Simulation summary

rev-vdW-DF2 run on Ga3 Pt1 Y4 (P1, no. 1), neutral Pt self-interstitial (Pt_i), 32-site supercell finished: average DOS within approximately ±0.4 eV of the Fermi level = 0.777 states/eV per atom
DFT-HSE06 run on Ga1 In1 Te1 (P3m1, no. 156), (11-20)-oriented surface, 8.3 Å thick film finished: calculated band gap Eg = 0.0 eV
DFT-r2SCAN run on Au4 La1 Mg1 Zn2 (R-3m, no. 166) finished: atomic volume = 20 A^3/atom
DFT-r2SCAN run on Ba1 Ca1 S3 Zn1 (Cmcm, no. 63) finished: calculated maximum gap around the Fermi energy = 2.562 eV, calculated E_gap (HOMO-LUMO) = 2.562 eV
TM run on 6H-BaRuO3 (remark: doubtful: it includes the strain energy of another functional's geometry) finished: heat of formation = -1.9 eV atom⁻¹
DFT-r2SCAN run on Ag1 Ba2 Co1 N1 (P4/mmm, no. 123), neutral Co-site vacancy (V_Co), 30 atoms per supercell, pure elements as reference (remark: doubtful: the cells may be in different spin or electronic states, so their differences needn't come from the stated change) finished: formation energy = 0.6 eV
DFT-r2SCAN run on MnSbS2Br (C2/m), Cr substituting for Mn (next to 4 Br and 2 S), 16.7% Cr finished: unit-cell edge length a = 12.71 Å, lattice parameter b = 3.862 Å, unit-cell parameter c = 9.486 Å, average of the 6 shortest interatomic distances from the doping site = 2.616 Å, relative change in volume per atom = -1.280 %
DFT-HSE06 run on Nb5Te4 (I4/m), (110) surface, 21.8 Å film (remark: doubtful: it includes the strain energy of another functional's geometry) finished: surface energy = 0.4 J m⁻²